DFT results

At the r2SCAN level, kesterite ZnAg2GeS4 shows a highest thickness-shear piezoelectric coupling K² of 6.8 %, a maximum e31,f of a clamped film of 0.40 C/m² and a highest piezoelectric harvester figure of merit of 2.0 GPa.